Task: estimate the HSE06 result for iron on the indium site (4-fold site) in In3S4 (I4_1/amd, #141) (1 out of 12).
Answer: net μ_spin per cell 2.916 μ_B and maximum spin magnetic moment on a single atom 2.904 μ_B

Task: estimate the r2SCAN+D3(BJ)-ATM result for a neutral bromine vacancy in FrHClBr (Pm, #6) (calculated in a cell of 32 atoms).
Answer: net μ_spin per cell 1 μ_B and maximum spin magnetic moment on a single atom 0.585 μ_B

Q: What does LDA+U give for a neutral fluorine vacancy (site 2 of 2) in CsH4MnO2F4 (C2/c, #15) (calculated in a cell of 24 atoms)?
A: The net μ_spin per cell is 9 μ_B and the maximum spin magnetic moment on a single atom is 4.642 μ_B.

Task: estimate the PBEsol result for Cu substituting for Mg in Mg2HgZnSe4 (I-42m) (1 in 8) (remark: doubtful).
Answer: net μ_spin per cell 0.396 μ_B and maximum spin magnetic moment on a single atom 0.114 μ_B

Task: estimate the rVV10 result for gallium on the titanium site in ZrTiSnS6 (P3m1, #156) (1 out of 4) (remark: doubtful: the moment doesn't fit the electron count, so bands are partly filled on this k-mesh).
Answer: net μ_spin per cell 0.539 μ_B and maximum spin magnetic moment on a single atom 0.058 μ_B

Task: estimate the r2SCAN+rVV10 result for a neutral scandium vacancy (4-fold site) in La3YSc2O9 (Cm, #8) (calculated in a cell of 45 atoms).
Answer: net μ_spin per cell 1 μ_B and maximum spin magnetic moment on a single atom 0.567 μ_B

Q: What does LDA give for aluminum on the zinc site (4-fold site) in Zn3Ga2Si3N8 (Cmm2, #35) (1 out of 6) (remark: doubtful)?
A: The net μ_spin per cell is 0.000 μ_B and the maximum spin magnetic moment on a single atom is 0.000 μ_B.

Q: What does r2SCAN+rVV10 give for Mg substituting for Hf in SrHfO3 (Pnma) (1 in 8)?
A: The net μ_spin per cell is 2 μ_B and the maximum spin magnetic moment on a single atom is 0.320 μ_B.

Task: estimate the r2SCAN result for indium on the germanium site (site 1 of 2) in Al2Ge2O7 (P2_1/m, #11) (1 out of 8).
Answer: net μ_spin per cell 1 μ_B and maximum spin magnetic moment on a single atom 0.433 μ_B

Q: What does PBEsol give for a neutral Lu vacancy in Cs2LuAgCl6 (Fm-3m) (40-atom cell) (remark: doubtful: the moment doesn't fit the electron count, so bands are partly filled on this k-mesh)?
A: The net μ_spin per cell is 0.829 μ_B and the maximum spin magnetic moment on a single atom is 0.096 μ_B.

Q: What does r2SCAN+rVV10 give for a neutral zinc vacancy in zinc cobaltite (Fd-3m, #227) (calculated in a cell of 28 atoms)?
A: The net μ_spin per cell is 2 μ_B and the maximum spin magnetic moment on a single atom is 0.237 μ_B.

Q: What does PBEsol give for a neutral Mg vacancy in Na3Mg2BiO6 (C2/m) (36-atom cell)?
A: The net μ_spin per cell is 2 μ_B and the maximum spin magnetic moment on a single atom is 0.246 μ_B.